Simulation summary

- RhSn$_4$ intermetallic (Ccce, no. 68), (010) slab, film thickness 11.5 Å: PET-OMAD-S (machine-learned potential) surface energy 0.53 J m⁻²
- magnesium mercury zinc sulfide Mg$_2$HgZnS$_4$ (P3m1, no. 156), (11-20) slab, film thickness 4.0 Å: GGA-PBEsol surface energy 0.30 J m⁻²
- Hf$_5$Mn$_4$Ga intermetallic (P4/mmm, no. 123), (110) slab, film thickness 6.7 Å: GGA-PBEsol surface energy 2.25 J m⁻²
- Nb$_8$In intermetallic (I4/mmm, no. 139), (100) slab, film thickness 14.7 Å: r²SCAN surface energy 2.60 J m⁻²
- Zr$_4$AuGa intermetallic (P4/mcc, no. 124), (101) slab, film thickness 6.3 Å: PET-OMat-S (machine-learned potential) surface energy 1.46 J m⁻²
- HfTiPd$_4$Al$_2$ intermetallic (P-6m2, no. 187), (11-20) slab, film thickness 6.3 Å: HISS (remark: doubtful: it includes the strain energy of another functional's geometry) surface energy 1.94 J m⁻²
- V$_9$Mo intermetallic (C2/m, no. 12), (110) slab, film thickness 8.0 Å: GGA-PBEsol surface energy 2.97 J m⁻²
- Mg$_3$ZrAu$_2$ intermetallic (Pmc2$_1$, no. 26), (110) slab, film thickness 8.1 Å: HSE (remark: doubtful: it includes the strain energy of another functional's geometry) surface energy 1.18 J m⁻²
- V$_9$Ir intermetallic (C2/m, no. 12), (100) slab, film thickness 18.0 Å: HSE (remark: doubtful: it includes the strain energy of another functional's geometry) surface energy 3.50 J m⁻²
- Sc$_3$TiIr$_4$ intermetallic (P4/mmm, no. 123), (110) slab, film thickness 10.9 Å: GGA-PBEsol surface energy 2.06 J m⁻²
- CdHg4Se2Te3 (I-4m2), (100) surface, 9.0 Å film: HSE (remark: doubtful: it includes the strain energy of another functional's geometry) surface energy 0.14 J m⁻²
- Cu2ZnSiSSe3 (Cm), (010) surface, 11.5 Å film: r²SCAN surface energy 0.56 J m⁻²
- cesium lithium antimonide Cs$_2$LiSb (Cmcm, no. 63), (010) slab, film thickness 8.7 Å: r²SCAN surface energy 0.29 J m⁻²
- Mg$_4$La$_2$PtAg intermetallic (Amm2, no. 38), (110) slab, film thickness 7.8 Å: r²SCAN surface energy 1.14 J m⁻²
- SrCuO2 (Cmcm), (100) surface, 3.6 Å film: HISS (remark: doubtful: it includes the strain energy of another functional's geometry) surface energy 0.80 J m⁻²
- Fe$_5$Ga intermetallic (C2/m, no. 12), (100) slab, film thickness 3.4 Å: GGA-PBEsol surface energy 2.75 J m⁻²
- BaSrSeTe (R3m), (11-20) surface, 11.6 Å film: PET-OMAD-S (machine-learned potential) surface energy 0.60 J m⁻²
- cesium silver fluoride Cs$_3$AgF$_4$ (Immm, no. 71), (100) slab, film thickness 6.0 Å: SevenNet-0 (machine-learned potential) surface energy 0.29 J m⁻²
- nickel silver fluoride NiAgF$_2$ (R-3m, no. 166), (11-20) slab, film thickness 8.7 Å: r²SCAN surface energy 0.71 J m⁻²
- In$_2$PSb (I-42d, no. 122), (110) slab, film thickness 8.8 Å: GGA-PBEsol surface energy 0.53 J m⁻²
- InAlBP$_3$ (P3m1, no. 156), (11-20) slab, film thickness 3.7 Å: GGA-PBEsol surface energy 0.42 J m⁻²
- Hf3N4 (R-3m), (11-20) surface, 8.5 Å film: r²SCAN+D3(BJ) surface energy 2.68 J m⁻²
- Sr$_2$Ni$_2$As$_2$N (C2/m, no. 12), (010) slab, film thickness 5.9 Å: HSEsol (remark: doubtful: it includes the strain energy of another functional's geometry) surface energy 1.07 J m⁻²
- FeCoPtNi intermetallic (R3m, no. 160), (11-20) slab, film thickness 5.2 Å: HSE (remark: doubtful: it includes the strain energy of another functional's geometry) surface energy 1.86 J m⁻²